We ran r2SCAN on Zr$_5$Sc$_3$Fe$_2$Co$_6$ (C2) and found that its formation energy from the elements is -0.28 eV per atom.

When ScPoBr (Pmmn) is calculated with r2SCAN+D3(BJ), the formation energy from the elements is -1.57 eV per atom.

When Ti$_5$Cu$_2$Ni (I4/mmm) is calculated with MACE-MPA-0 (machine-learned potential), the formation energy from the elements is -0.11 eV per atom.

When Cd$_2$Pb$_3$Sn$_3$S$_8$ (Pmm2) is calculated with PBEsol, the formation energy from the elements is -0.49 eV per atom.

When RbLiSnCl$_6$ (P312) is calculated with HSE06, the formation energy from the elements is -1.49 eV per atom.

We ran HSE06 on ordered MgS$_{0.2}$Se$_{0.8}$ (Imm2) and found that its formation energy from the elements is -1.44 eV per atom.

We ran PBEsol on Pt$_2$Pd$_8$MgInGe$_2$ (I4/mmm) and found that its formation energy from the elements is -0.49 eV per atom.

When ordered Zr$_5$Mo$_{0.5}$W$_{0.5}$ (P$\bar{1}$) is calculated with PBEsol, the formation energy from the elements is 0.03 eV per atom.